Calculations on a surface Ga atom (bonded to 3 N, and to O of the adsorbate; 0.1 Å above the adsorbate-free surface's top heavy atom) beside reacted MeOH (split into CH3O (on Ga) and H (on N)) on bare GaN(10-10) surface (areal coverage of 1.01 per square nanometer) with r2SCAN ΔSCF on r2SCAN+rVV10 geometries (remark: its lab check passed, but had no case like this; its calibration, in a metal, may not carry over; other products may be lower) yield a Ga 2p3/2 binding energy (referenced to the vacuum level of the adsorbate-free surface, calibrated to one measured line) of 1121.70 eV.
Calculations on the etch step F2(g) → F (on a further Si) + F (on its neighbour Si and the site's own Si), with the surface's Si-Si (the named bond) parted (the first reaction of F2 near the Si-Si back bond of (*Si)2(*SiF)SiF) on Si(100)(2×1)-F, one F atop each dimer atom (1.18 nm² supercell) with HSE06-D3(BJ)//r2SCAN+rVV10 (remark: not checked against measurements) yield an E_ads before reaction (negative = bound) of -0.03 eV and an energy of reaction, separated reactants to product of -5.59 eV.
With PBEsol on r2SCAN+rVV10 geometries, we obtain for an unsupported 6-cation-layer HfO2 (-111) slab cleaved from the monoclinic P21/c phase (bare, defects per 44 Å²: 1 Ba on Hf and 1 V_O, dopant position: cation layer 2 (surface = 1)) (remark: the same calculation in r2SCAN+rVV10 missed its lab check) a segregation energy from the film's middle (negative if favorable) of -0.345 eV per Ba.
Calculations on the gas-phase reaction LaCp3(NH3) → LaCp3 + NH3 with ωB97M(2)//PBE0-D3(BJ) (remark: not checked against measurements) yield a reaction enthalpy for bond cleavage at 298 K of 78.0 kJ/mol.